β-Ta2N, ruthenium replacing tantalum (Ru_{Ta}), 1 in 18 by TM (remark: doubtful: it includes the strain energy of another functional's geometry) -> substitution energy E_sub 2.09 eV
GaSc3Y2N6(100) (C2/m, monoclinic), 20.6 Å film by PBEsol -> VBM depth below vacuum 3.05 eV
Ag6InAl (P4/mmm), Pb substituting for Ag (next to 8 Ag, 2 Al and 2 In), 1 in 24 by OFR2 (remark: doubtful: it includes the strain energy of another functional's geometry) -> substitution energy E_sub 0.86 eV
GaPt5As (P4/mmm, tetragonal), neutral vacant arsenic site (Va_{As}), 28-atom cell by r2SCAN -> mean outward NN displacement Δr around the defect -0.090 Å, largest host-atom relaxation distance 0.100 Å